When In2Al2PAs3 (Cm, #8) is calculated with DFT (LDA), the calculated band gap is 0.7 eV.
When Zr2CoP (P21/m, #11) is calculated with RPBE, the calculated band gap is 0.0 eV.
When the (11-20) surface of LaYO3 (P-3m1) (5.6 Å film) is calculated with r²SCAN+D3(BJ)-ATM, the calculated band gap is 2.8 eV.
Measurements on bulk GaP0.5As0.5 (alloy, F-43m) find a band gap of 2.05 eV. When the (11-20) facet of CuPt-ordered Ga2PAs (7.8-Å-thick slab) is calculated with DFT-PBEsol, the calculated band gap is 1.0 eV.
When a nanosheet of Hf3SSe5 (R3, #146) (2-layer) is calculated with HSE06@PBE, the calculated band gap is 1.5 eV.
When the (10-10) surface of LiSbTe2 (P-3m1) (7.4 Å film) is calculated with hybrid DFT (HSE06), the calculated band gap is 1.5 eV.
When a thin film exposing the (11-20) face of CdS (~8 Å thick, outermost S replaced by Se) is calculated with DFT-PBEsol, the calculated band gap is 1.8 eV.
Experiment gives Al0.5In0.5N (alloy, wurtzite, P63mc) an optical gap of 2.56 eV (film, sputtered on sapphire, degenerate n-type 10^20-10^21 cm-3, Burstein-Moss shifted). We ran HSE06@PBE on InAlN2 (R3m, #160) and found that its calculated band gap is 1.9 eV.